Compound  Space group  System  Method  Remark  net magnetic moment μ [μB/atom]
Co4Cu  I4/m  (110)-oriented surface, 11.7 Å film  HSE06 hybrid DFT  doubtful: the cells may be in different spin or electronic states, so their differences needn't come from the stated change  1.6
NiCl2  P63mc  sheet, 2 layers  HSE06 hybrid DFT  -  0.7
MnSi2  I4/mmm  (001) surface, 14.6 Å film  LDA (VWN)  doubtful: the run may have ended in a false, metastable or unconverged electronic or spin state  0.0
RuCo2Ni  P-6m2  (11-20) surface, 3.8 Å film  r2SCAN meta-GGA  -  1.6
MnPdP  P4/nmm  (100)-oriented surface, 9.1 Å film  DFT-LDA  -  0.8
VAu8  I4/mmm  (110) surface, 18.5 Å film  r2SCAN meta-GGA  not the ground state  0.3
MnAuZn2  I-4m2  -  DFT (PBEsol)  -  0.9
EuPdP  P63/mmc  (11-20) surface, 4.1 Å film  r2SCAN meta-GGA  -  2.2
Zr2VTe6  C2/m  -  DFT-LDA  -  0.2
rutile MoO2  P4_2/mnm  (101)-oriented surface, 5.2 Å film  HSE06 hybrid DFT  -  0.0
RhCo5Ni2  Pmmn  (100)-oriented surface, 8.1 Å film  HSE06 hybrid DFT  doubtful: the cells may be in different spin or electronic states, so their differences needn't come from the stated change  1.6
CrMnO2F2  Cmmm  -  rVV10  -  1.2